Calculated properties

otherwise clean, 2×1-reconstructed silicon(001), reaction AlCl2* → AlCl* + Cl* (decomposition of an adsorbed fragment; the group's Cl moves to a surface Si atom that is three or more bonds from its site) at neighbouring atoms of two dimers in one row (Si-AlCl2 and Si-Cl), 2.36 nm² cell by rev-vdW-DF2//r2SCAN+rVV10 (remark: r2SCAN+rVV10 missed its lab check on barriers; a higher saddle may lie on the way; the surface rearranged as it relaxed) -> barrier height ΔE‡ 0.21 eV, reverse barrier 0.06 eV, overall barrier Eb (biggest climb from any state to a downstream state in the energy diagram) 0.46 eV
isolated slab of 6 cation layers cleaved from bulk Fm-3m fluorite CeO2 parallel to (100), with 1 × (O replaced by NH) on each face per 29 Å² cell by one-shot HSE06 on r2SCAN+rVV10 orbitals and geometries (remark: this method missed its lab check; sensitive to the arrangement of H; the k-mesh can miss a band edge) -> ionisation potential from the bulk valence band maximum averaged over the two faces 7.42 eV
transition state of the gas-phase oxidative addition Ru(acac)2(CO) + N2H4 → Ru(acac)2(NH2)2(CO), singlet path, step 1 of 2; acac: acetylacetonate by ωB97X-D3(BJ) (remark: spin-contaminated) -> imaginary frequency ν‡ (absolute value) 217 cm^-1, q_Hirshfeld (first reactant fragment) -0.29 e
reaction Ru(C2H5)Cp(CO)2* → Ru(C2H4)Cp(CO)2* + H* on CO-precovered Ru(10-15) (8.9 nm⁻²), 1.69 nm² cell by harmonic transition-state theory on r2SCAN+rVV10//rev-vdW-DF2 (remark: the same calculation in rev-vdW-DF2 missed its lab check on clean surfaces' barriers; any barrier to entering the layer is left out; may be too fast, as any rise to the separated fragments isn't counted) -> log10 of the unblocked reaction probability per gas-surface encounter at 300 °C (no blocking by the layer) 0.0
V_O + 2H defect close to the Al2O3/GaN(0001) interface, 1.1 Å into the amorphous Al2O3 from interface 1, the Ga face, (0001), of GaN against Al2O3 by r²SCAN (remark: one site in one model; one charge is only metastable; the passivant doesn't stay bonded at the defect; the same calculation in HSE06 missed its lab check) -> (+3/+2) charge transition level above the VBM of GaN -0.71 eV
Ti on Mo's site in free-standing monolayer MoS2 (2H) under 4% biaxial tension by rev-vdW-DF2 (remark: not checked against measurements) -> E_form (neutral, hcp Ti and bcc Mo references) -0.79 eV
cubic gallium arsenide, As-on-Ga antisite paired with H at an interstitial site, charge +1, C3v symmetry, local vibrational mode: the 2nd highest of 2, a bend or wag of H across its bond to As, 2-fold degenerate by r²SCAN -> Δω_harm (H→D at the defect) -211.9 cm^-1, harmonic isotopic frequency ratio ω_H/ωD (D substituted for the H atom of the defect) 1.408
SiH2I2 + BBr3 → SiHBrI2 + BHBr2 (gas-phase ligand exchange) by ωB97X-D3(BJ) -> length of the newly formed Si–Br bond in the first product 2.20 Å, Mayer bond order between the newly bonded Si and Br atoms in the first product 1.21, Hirshfeld partial charge on the Si atom of the first product 0.23 e, length of the newly formed B–H bond in the second product 1.19 Å, Mayer bond order of the new B-H bond in the second product 0.99, net charge on B in the second product from Hirshfeld population analysis 0.12 e
Re_5 cluster on the clean ZrN(100) surface, unreacted with the surface by RPBE (remark: the same calculation in r2SCAN+rVV10 missed its lab check; the program warned about an electronic state; the flat form isn't level) -> energy difference between heaped or upright and flat-lying structures (former minus latter) -1.29 eV
surface step Al(C2H5)I* → AlI* + C2H5* on aluminum/copper-terminated θ-CuAl2(101) by rev-vdW-DF2 (remark: this method missed its lab check) -> activation barrier relative to the adsorbed reactant 0.79 eV
bare (110)-oriented molybdenum surface, ordered monolayer of the sulfonic acid C6H6O3S (R-SO3H → RSO3* + ½ H2, R = phenyl), 4.77 molecules per nm², 2 per cell by optB88-vdW on rev-vdW-DF2 geometries (remark: not checked against measurements) -> energy change per molecule on reaction of the gas with the uncoated surface (negative if energy is released) -3.15 eV
cobalt aluminide (CoAl) [No. 221], bound Br–vacancy pair, with the vacancy on the Co site,, Br next to 8 Al and 6 Co by r2SCAN+rVV10 on rescaled r2SCAN geometries (remark: not checked against measurements; run without spin, though r2SCAN would give the crystal moments; the small cell strains the interstitial, raising its energy) -> binding energy Eb between the vacancy and the Br interstitial (zero-point vibrations omitted, positive if binding is favourable) 5.51 eV, energy released when the vacancy captures an interstitial Br atom (positive if exothermic, with r²SCAN zero-point correction) 5.53 eV
gaseous Fe(C4H6)(CO)3, name: (butadiene)tricarbonyliron by G0W0@ωB97X-D3(BJ)//ωB97X-D3(BJ) (remark: not checked against measurements) -> electron binding energy of occupied level 1, numbered downward from the highest with degenerate levels taken together 8.1 eV, electron binding energy of occupied level 2, numbered downward from the highest with degenerate levels taken together 8.6 eV, electron binding energy of occupied level 3, numbered downward from the highest with degenerate levels taken together 8.8 eV, electron binding energy of occupied level 4, numbered downward from the highest with degenerate levels taken together 8.9 eV, electron binding energy of occupied level 5, numbered downward from the highest with degenerate levels taken together 9.6 eV, electron binding energy of occupied level 6, numbered downward from the highest with degenerate levels taken together 11.7 eV
Ni(iPr-amd)2* → Ni(CH3CH(CH3)NC(CH3)NC(CH3)CH3)(iPr-amd)* + H* on Al/Ni-terminated NiAl(110) in the presence of 1.8 preadsorbed CH3CH(CH2)CH3 per nm², 1.64 nm² cell, iPr-amd: N,N'-diisopropylacetamidinate by harmonic transition-state theory on optB88-vdW//rev-vdW-DF2 (remark: the same calculation in rev-vdW-DF2 missed its lab check on clean surfaces' barriers; may be too fast, as any rise to the separated fragments isn't counted) -> log10(kf/s⁻¹) at 200 °C 2.4, log10(kf/s⁻¹) at 300 °C 4.5, log10(kf/s⁻¹) at 400 °C 5.9
amorphous InGaO_x (In/Ga = 1/5), O atom (bonded to 1 In and 3 Ga; 3.06 Å from the defect) at interstitial H (charge -1; as a hydroxyl; nearest metals In at 2.5 Å, Ga at 2.6 Å, Ga at 2.6 Å, In at 3.0 Å and Ga at 3.2 Å) by r²SCAN (remark: not checked against measurements; a learned potential made the glass; metals trap two of the electrons, and in HSE06 such forms are almost never as stable as charge +1; without the cell's charged background, about 0.2 eV higher per unit of positive charge; with the core hole its sign may differ) -> O 1s binding energy shift in the initial-state approximation, relative to the O mean in the pristine film 0.66 eV, defect-induced initial-state shift in the O 1s binding energy of the same atom -0.14 eV
atomic Cl adsorbed on Si-terminated C54-TiSi2(111) precovered with 3.9 (Cp) per nm², 1.82 nm² cell by RPBE//rev-vdW-DF2 (remark: the same calculation in rev-vdW-DF2 missed its lab check on clean surfaces; the surface itself rearranges; the layer has a lower arrangement that the search missed) -> Ead (negative = bound) -2.70 eV